Simulation summary

At the r2SCAN+rVV10 level, wurtzite-structure AlN containing 25 at.% zinc and 25 at.% titanium relative to total cations (stress-free, one Al24Zn12Ti12N48 SQS, homogeneous ferroelectric reversal along the path through the layered-hexagonal nonpolar reference) shows an average relative displacement of anions and cations on polarization reversal of 1.168 angstrom and a mean effective charge of an anion over its switching displacement of -2.98 e.
At the r2SCAN+rVV10 level, wurtzite AlN doped with Hf (12.5% of cation sites), charge-compensated by cation vacancies (4.17% of cation sites) (stress-free, one Al40Hf6N48 SQS, homogeneous ferroelectric reversal along the path through the layered-hexagonal nonpolar reference) shows a volume per cation site (TS) of 20.62 Å³, a (c/a)_TS of 1.286 and a calculated Eg (at the transition state) of 2.92 eV.